Calculated properties

## Mg5SeTe4 (space group I-4m2), -1% (001) biaxial strain
GGA-PBEsol results
static dielectric constant: 7.9

## CsIO3 (space group R3m)
HSE results
lowest optical phonon at the zone centre (negative if imaginary): 67.05 cm⁻¹

## RuNiAgAl2 (space group I4mm), +1.5% (001) biaxial strain
r2SCAN+rVV10 results
remark: doubtful: the average over energy may be far from the value at the Fermi level itself, and can even change the other way
density of states within about 0.2 eV of the Fermi level: 0.385 states/eV per atom

## TaPt2S3Te2Se (space group Cm)
HSE06+D3(BJ) results
density of states within about 0.4 eV of the Fermi level: 0.299 states/eV per atom
energy of mixing from TaPt2S3Se3 and TaPt2S3Te3 in the Cm structure: -20.34 meV/atom